Relaxed structures from a DFT study of the P vacancy at the In core of the 30° Shockley partial in InP (F-43m)

They can include metastable forms and reference structures, such as a clean host or a free molecule. Learned potentials proposed many of the starting structures, and made any amorphous part.

The defect in the dipole's cell (In288P287, charge +2, net moment 1 μB), relaxed in r2SCAN:
575
Lattice="22.3452 -20.4671 0.9988 21.172 20.4671 -0.9253 0 0 16.707" pbc="T T T"
P 13.003 9.785 -0.405
P 27.514 9.777 -0.251
In 15.424 10.642 -0.296
In 29.91 10.64 -0.337
P 15.45 13.221 -0.287
P 17.896 6.392 -0.228
P 25.146 6.374 -0.184
In 20.315 7.228 -0.188
In 27.549 7.224 -0.24
P 20.283 9.786 -0.214
In 22.698 10.628 -0.204
P 22.695 13.186 -0.175
In 25.103 14.033 -0.204
In 17.879 14.068 -0.208
P 22.819 2.969 -0.095
In 17.972 3.838 -0.15
In 25.221 3.821 -0.115
P 17.924 16.634 -0.142
P 25.123 16.589 -0.127
In 20.361 17.487 -0.091
In 15.864 0.443 0.039
In 22.959 0.417 0.041
P 13.524 -0.478 0.14
In 20.707 -2.978 0.175
In 13.549 -3.033 0.292
In 27.998 -2.985 0.253
P 30.518 -7.242 0.4
P 32.951 -3.764 0.395
In 11.175 -6.563 0.483
In 32.931 -6.35 0.497
P 11.225 -4.048 0.492
P 8.738 -7.287 0.619
In 6.343 -3.012 0.732
In 35.359 -2.918 0.841
P 6.379 -0.448 0.865
P 42.843 -0.416 1.043
In 4.045 0.465 0.979
In 40.42 0.443 1.055
P 35.623 -0.386 1.23
P 4.401 2.998 1.237
In 6.855 3.826 1.301
P 6.916 6.383 1.419
In 35.951 3.934 1.514
P 9.969 -0.637 1.629
P 35.97 6.472 1.561
In 9.355 7.193 1.618
P 11.892 2.919 1.718
P 33.545 3.149 1.749
In 31.152 7.28 1.708
P 31.136 9.824 1.733
In 11.788 10.652 1.666
In 14.304 3.822 1.847
P 14.244 6.381 1.764
P 28.769 6.385 1.842
In 16.666 7.234 1.845
P 16.646 9.799 1.804
In 26.312 10.626 1.844
In 28.825 3.831 1.906
P 21.528 6.379 1.909
In 23.939 7.223 1.905
P 23.904 9.779 1.883
In 19.068 10.642 1.866
P 19.077 13.207 1.885
P 26.303 13.181 1.871
In 21.498 14.051 1.915
P 19.191 2.979 1.96
P 26.436 2.967 1.978
In 21.603 3.823 1.983
P 21.545 16.612 1.991
In 23.963 17.472 1.98
P 31.295 -0.458 2.118
P 24.203 -0.438 2.127
In 12.242 0.408 2.143
In 19.362 0.43 2.144
In 26.603 0.417 2.098
In 21.924 -16.618 2.231
P 16.959 -0.422 2.189
In 33.531 0.667 2.179
P 19.509 -17.479 2.271
P 21.999 -14.061 2.327
In 24.417 -13.212 2.336
In 21.997 -6.385 2.341
P 21.934 -3.83 2.268
In 17.105 -2.975 2.3
In 24.345 -2.99 2.281
In 17.206 -13.167 2.394
P 24.441 -10.652 2.371
P 17.203 -10.619 2.424
In 19.614 -9.78 2.373
In 26.861 -9.813 2.419
P 26.852 -7.251 2.391
P 19.585 -7.227 2.357
In 14.753 -6.396 2.446
P 14.71 -3.841 2.407
P 29.231 -3.845 2.374
In 31.648 -2.986 2.437
In 29.271 -6.408 2.469
In 9.959 -3.102 2.474
P 31.721 -10.696 2.563
In 12.373 -9.808 2.568
P 12.356 -7.261 2.608
P 34.155 -7.235 2.603
In 7.534 -6.442 2.717
In 36.583 -6.408 2.803
P 7.555 -3.89 2.772
In 7.812 0.425 2.797
P 36.648 -3.843 2.866
In 39.093 -3.002 2.975
P 2.925 -0.434 3.073
In 0.528 0.439 3.104
P 39.346 -0.453 3.194
In 36.992 0.435 3.262
P 8.13 2.923 3.374
P 37.108 2.992 3.565
In 10.589 3.716 3.745
P 10.581 6.302 3.728
In 34.775 7.291 3.668
In 32.345 4.007 3.837
P 32.349 6.523 3.813
In 12.998 7.201 3.835
P 13.002 9.777 3.772
In 29.931 10.645 3.839
P 17.887 6.38 3.947
In 27.562 7.235 3.935
P 27.527 9.789 3.924
In 15.425 10.628 3.888
P 15.451 13.196 3.896
P 15.53 2.971 3.972
P 30.021 2.983 4.004
In 17.957 3.82 4.031
P 25.159 6.377 3.992
In 20.307 7.226 3.988
P 20.281 9.788 3.957
In 22.698 10.635 3.97
P 22.705 13.197 3.994
In 17.877 14.04 3.983
In 25.119 14.052 3.97
P 25.176 16.615 4.043
P 22.827 2.972 4.08
In 25.228 3.821 4.063
P 17.935 16.602 4.066
In 20.36 17.464 4.096
P 27.735 -0.46 4.242
P 20.606 -0.43 4.22
In 15.668 0.426 4.24
In 23.004 0.421 4.214
In 30.092 0.425 4.199
P 23.114 -17.476 4.316
In 25.54 -16.617 4.328
In 18.333 -16.605 4.376
P 25.62 -14.061 4.428
In 20.801 -13.197 4.422
P 23.206 -7.24 4.438
In 18.38 -6.385 4.449
P 18.323 -3.832 4.382
P 25.564 -3.848 4.39
In 20.724 -2.982 4.352
In 27.979 -3.006 4.438
P 13.226 -0.434 4.368
P 18.391 -14.049 4.465
In 28.047 -13.219 4.499
P 28.083 -10.656 4.518
P 20.812 -10.641 4.459
In 16.003 -9.784 4.524
In 23.227 -9.797 4.456
P 15.976 -7.237 4.518
In 25.623 -6.405 4.467
In 13.475 -2.984 4.474
P 13.601 -10.64 4.624
In 30.51 -9.816 4.632
P 30.522 -7.24 4.574
P 32.978 -3.765 4.562
In 11.111 -6.356 4.67
In 32.94 -6.354 4.666
P 11.056 -3.765 4.685
P 8.734 -7.268 4.796
In 6.424 -3.003 4.898
In 35.435 -3.003 4.961
P 6.709 -0.441 4.987
In 4.26 0.425 5.114
P 35.778 -0.466 5.342
P 42.869 -0.444 5.262
In 40.496 0.444 5.319
In 33.541 0.675 5.334
P 4.432 2.977 5.4
In 6.875 3.807 5.457
P 6.926 6.37 5.582
In 35.969 3.924 5.67
P 35.979 6.461 5.74
In 9.358 7.191 5.786
In 11.788 10.651 5.84
P 11.84 2.884 5.924
P 33.569 3.132 5.885
P 14.229 6.355 5.945
In 31.148 7.283 5.936
P 31.134 9.826 5.925
In 14.274 3.789 6.035
P 28.762 6.394 6.027
In 16.657 7.211 6.024
P 16.647 9.775 5.982
In 19.069 10.624 6.045
In 26.309 10.62 6.019
P 19.197 2.98 6.134
In 28.811 3.842 6.083
P 21.529 6.379 6.082
In 23.941 7.221 6.077
P 23.9 9.778 6.056
P 19.088 13.186 6.066
P 26.293 13.175 6.051
In 21.506 14.041 6.091
In 23.977 17.475 6.144
P 26.428 2.966 6.165
In 21.609 3.823 6.158
P 21.562 16.602 6.168
P 16.981 -0.431 6.287
P 24.182 -0.441 6.336
P 31.441 -0.404 6.259
In 19.379 0.429 6.281
In 26.575 0.416 6.339
In 21.924 -16.609 6.413
P 19.509 -17.472 6.458
P 21.998 -14.054 6.504
In 24.414 -13.2 6.514
P 24.442 -10.643 6.547
P 19.582 -7.23 6.542
In 21.993 -6.389 6.523
P 14.711 -3.851 6.534
P 21.929 -3.834 6.455
P 29.252 -3.829 6.547
In 17.105 -2.983 6.457
In 24.34 -2.993 6.464
In 17.213 -13.173 6.567
P 17.203 -10.625 6.608
In 19.613 -9.783 6.553
In 26.864 -9.805 6.598
P 26.86 -7.242 6.566
In 14.758 -6.404 6.604
In 29.28 -6.396 6.641
In 31.67 -2.948 6.585
In 12.102 0.4 6.562
P 31.722 -10.698 6.737
In 12.373 -9.815 6.706
P 12.359 -7.27 6.698
P 34.154 -7.236 6.779
In 7.525 -6.456 6.902
In 9.921 -3.101 6.912
In 36.585 -6.42 6.978
P 7.521 -3.908 6.989
P 36.649 -3.852 7.06
In 39.087 -2.995 7.156
P 2.986 -0.43 7.179
In 7.665 0.44 7.223
In 0.597 0.44 7.252
P 39.282 -0.437 7.398
In 36.908 0.489 7.45
P 8.082 2.958 7.575
P 9.923 -0.627 7.736
P 37.093 3.023 7.761
In 34.764 7.293 7.843
In 10.556 3.734 7.94
P 10.57 6.314 7.906
P 13.002 9.777 7.946
In 32.379 3.861 8.037
P 32.374 6.418 7.993
In 12.993 7.201 8.011
In 29.909 10.638 8.021
P 15.559 2.976 8.146
P 17.895 6.391 8.127
In 27.548 7.222 8.122
P 20.281 9.785 8.14
P 27.513 9.776 8.103
In 15.43 10.613 8.063
In 22.697 10.627 8.149
P 15.466 13.184 8.063
In 25.102 14.033 8.149
P 30.01 2.996 8.181
In 17.972 3.837 8.204
In 25.223 3.819 8.25
P 25.146 6.373 8.172
In 20.315 7.227 8.165
P 22.693 13.185 8.179
In 17.892 14.035 8.157
P 17.953 16.6 8.233
P 25.121 16.589 8.228
P 22.82 2.968 8.262
In 20.386 17.464 8.274
P 20.558 -0.426 8.408
P 27.854 -0.436 8.412
In 15.863 0.442 8.392
In 22.967 0.416 8.41
In 30.248 0.467 8.363
P 23.129 -17.475 8.487
In 25.557 -16.618 8.49
In 20.707 -2.979 8.531
P 13.523 -0.478 8.493
In 18.333 -16.603 8.563
P 18.394 -14.05 8.645
P 25.626 -14.061 8.595
In 20.804 -13.197 8.601
P 20.817 -10.641 8.636
In 23.231 -9.795 8.634
P 23.214 -7.238 8.614
In 18.365 -6.382 8.628
In 25.63 -6.397 8.642
P 18.3 -3.826 8.561
P 25.578 -3.838 8.564
In 13.547 -3.033 8.645
In 27.992 -2.988 8.606
In 28.056 -13.231 8.666
P 28.085 -10.664 8.692
In 15.986 -9.785 8.701
P 15.956 -7.231 8.698
P 30.52 -7.242 8.748
P 32.966 -3.759 8.73
P 13.575 -10.623 8.801
In 30.51 -9.82 8.806
In 11.173 -6.562 8.836
In 32.935 -6.349 8.836
P 11.223 -4.048 8.844
P 8.736 -7.288 8.972
In 6.341 -3.012 9.086
In 35.41 -2.964 9.118
P 6.378 -0.448 9.223
In 4.044 0.465 9.341
P 42.937 -0.442 9.431
P 35.605 -0.41 9.477
In 40.555 0.429 9.467
P 4.399 2.998 9.592
In 6.854 3.825 9.655
P 6.915 6.382 9.773
In 35.917 3.919 9.881
P 35.977 6.455 9.914
P 9.967 -0.636 9.98
In 9.354 7.189 9.971
In 11.787 10.644 10.015
P 11.891 2.919 10.07
P 33.561 3.04 10.126
P 14.243 6.38 10.118
In 31.155 7.273 10.079
P 31.136 9.819 10.09
In 14.303 3.821 10.2
P 28.769 6.384 10.203
In 16.667 7.227 10.204
P 16.648 9.791 10.17
P 23.903 9.779 10.236
In 19.072 10.632 10.226
In 26.311 10.626 10.198
P 26.302 13.182 10.224
P 19.19 2.979 10.315
P 26.441 2.964 10.342
In 21.602 3.824 10.338
In 28.83 3.829 10.293
P 21.526 6.379 10.263
In 23.938 7.223 10.26
P 19.084 13.195 10.255
In 21.504 14.043 10.277
In 23.971 17.468 10.342
P 21.555 16.603 10.364
P 16.956 -0.422 10.542
P 24.225 -0.434 10.497
P 31.408 -0.419 10.491
In 12.24 0.407 10.495
In 19.359 0.43 10.499
In 26.635 0.415 10.495
P 19.519 -17.484 10.634
In 21.936 -16.617 10.59
P 21.937 -3.83 10.623
In 24.35 -2.987 10.638
P 22.001 -14.061 10.681
In 17.211 -13.176 10.743
In 24.42 -13.211 10.69
P 24.44 -10.652 10.724
In 19.614 -9.783 10.726
P 26.851 -7.25 10.742
P 19.586 -7.229 10.711
In 21.998 -6.385 10.695
P 29.23 -3.843 10.723
In 17.104 -2.975 10.654
In 31.633 -2.952 10.739
P 17.204 -10.628 10.776
In 26.86 -9.812 10.77
In 14.752 -6.397 10.798
In 29.268 -6.405 10.81
P 14.71 -3.842 10.76
In 9.958 -3.101 10.827
P 31.719 -10.699 10.916
In 12.372 -9.808 10.918
In 33.693 0.596 10.926
P 12.355 -7.261 10.959
P 34.149 -7.238 10.952
In 36.592 -6.458 11.138
In 7.532 -6.44 11.069
P 7.555 -3.889 11.125
P 36.664 -3.862 11.185
In 7.814 0.426 11.152
In 39.119 -3.034 11.337
In 37.12 0.556 11.267
P 2.941 -0.438 11.446
In 0.551 0.44 11.506
P 39.361 -0.478 11.579
P 8.131 2.925 11.728
P 37.097 2.999 11.953
In 34.768 7.294 12.01
In 10.591 3.717 12.098
P 10.581 6.303 12.082
P 13.001 9.781 12.126
In 32.395 3.964 12.2
P 32.36 6.49 12.17
In 12.998 7.202 12.189
In 15.424 10.632 12.249
In 29.929 10.65 12.19
P 15.529 2.971 12.326
P 17.887 6.378 12.305
P 25.157 6.378 12.346
In 20.307 7.224 12.344
In 27.559 7.238 12.291
P 20.284 9.784 12.317
P 27.526 9.791 12.278
In 22.7 10.633 12.327
P 15.445 13.21 12.261
In 17.878 14.039 12.346
In 25.122 14.051 12.326
P 22.827 2.972 12.434
P 30.053 2.97 12.367
In 17.955 3.819 12.386
In 25.228 3.823 12.42
P 22.71 13.194 12.355
P 17.931 16.605 12.443
P 25.182 16.613 12.403
In 20.361 17.469 12.459
P 20.605 -0.43 12.573
P 27.843 -0.434 12.619
In 15.665 0.426 12.592
In 23.003 0.422 12.568
In 30.252 0.41 12.618
P 23.118 -17.474 12.68
In 18.343 -16.608 12.741
In 25.545 -16.617 12.687
P 18.324 -3.832 12.735
P 25.58 -3.838 12.743
In 20.726 -2.982 12.706
P 13.223 -0.433 12.72
P 18.391 -14.053 12.82
P 25.619 -14.061 12.784
In 20.804 -13.198 12.776
P 20.814 -10.64 12.812
In 23.229 -9.794 12.809
P 23.212 -7.235 12.791
In 18.381 -6.384 12.801
In 25.63 -6.396 12.821
In 13.475 -2.984 12.827
In 27.994 -2.984 12.794
In 28.045 -13.223 12.853
P 28.076 -10.66 12.872
In 16.003 -9.785 12.874
P 30.493 -7.255 12.926
P 15.977 -7.236 12.869
P 32.873 -3.8 12.916
P 13.602 -10.638 12.972
In 30.502 -9.831 12.986
In 11.111 -6.354 13.022
In 32.906 -6.408 13.019
P 11.055 -3.764 13.037
P 8.734 -7.264 13.148
In 35.335 -3.387 13.264
In 6.429 -3.002 13.254
P 6.719 -0.441 13.345
In 4.273 0.425 13.48
P 42.82 -0.435 13.631
In 40.437 0.461 13.744
In 34.159 0.51 13.814
P 4.437 2.978 13.758
In 6.879 3.809 13.813
P 6.928 6.372 13.936
In 35.926 3.972 14.103
P 35.984 6.496 14.084
In 9.36 7.193 14.141
P 33.595 3.027 14.226
In 11.79 10.652 14.196
P 11.841 2.885 14.278
P 14.23 6.358 14.3
In 31.149 7.288 14.272
P 16.646 9.783 14.341
P 31.134 9.83 14.272
In 14.275 3.791 14.389
In 28.825 3.838 14.426
P 21.529 6.379 14.437
P 28.765 6.392 14.376
In 16.656 7.216 14.379
In 23.94 7.222 14.43
P 23.902 9.777 14.412
In 19.07 10.627 14.402
In 26.31 10.621 14.373
P 19.088 13.191 14.426
P 26.297 13.175 14.406
In 21.507 14.046 14.446
P 19.195 2.979 14.487
P 26.436 2.968 14.514
In 21.606 3.824 14.51
P 21.561 16.606 14.527
In 23.976 17.476 14.499
P 16.977 -0.431 14.638
P 31.717 -0.343 14.642
In 19.373 0.429 14.631
P 24.193 -0.438 14.681
In 26.59 0.417 14.67
P 19.508 -17.46 14.828
In 21.927 -16.604 14.776
P 21.935 -3.83 14.808
In 17.104 -2.983 14.809
In 24.347 -2.989 14.816
P 21.998 -14.049 14.861
In 17.223 -13.16 14.923
In 24.415 -13.195 14.87
P 24.444 -10.638 14.901
In 19.618 -9.776 14.907
P 19.586 -7.224 14.895
P 26.865 -7.234 14.921
In 21.998 -6.385 14.876
P 14.711 -3.85 14.886
P 29.267 -3.813 14.902
In 12.104 0.401 14.917
P 17.207 -10.614 14.96
In 26.866 -9.798 14.953
P 12.359 -7.268 15.049
In 14.758 -6.403 14.956
In 29.286 -6.381 15.004
In 31.668 -2.879 14.987
P 31.723 -10.696 15.092
In 12.373 -9.813 15.054
P 34.147 -7.229 15.136
In 7.527 -6.455 15.256
In 36.572 -6.387 15.336
P 7.525 -3.908 15.345
In 9.924 -3.101 15.267
P 36.597 -3.762 15.421
In 39.065 -2.915 15.495
P 2.973 -0.428 15.531
In 0.578 0.437 15.612
In 7.673 0.441 15.578
P 39.015 -0.358 15.706
In 36.5 0.523 15.656
P 8.086 2.96 15.93
P 9.928 -0.628 16.092
P 37.091 3.016 16.128
In 34.763 7.309 16.196
In 10.559 3.737 16.295
In 32.394 3.874 16.313
P 10.573 6.317 16.261
P 32.374 6.43 16.327
In 12.995 7.207 16.365
P 15.559 2.977 16.499
P 30.028 2.988 16.519
In 30.272 0.446 16.62
P 27.865 -0.433 16.741
P 23.132 -17.477 16.843
In 25.558 -16.616 16.845
P 20.553 -0.426 16.756
In 18.312 -16.588 16.924
P 25.626 -14.06 16.949
P 18.3 -3.824 16.913
P 25.583 -3.835 16.918
P 18.39 -14.036 17.001
In 20.803 -13.191 16.958
In 28.056 -13.23 17.02
P 28.085 -10.663 17.046
P 20.819 -10.636 16.99
In 23.233 -9.791 16.989
P 23.217 -7.234 16.968
In 18.366 -6.379 16.98
In 25.633 -6.394 16.998
In 15.988 -9.779 17.055
P 15.957 -7.226 17.051
P 13.575 -10.61 17.153
In 30.509 -9.819 17.162
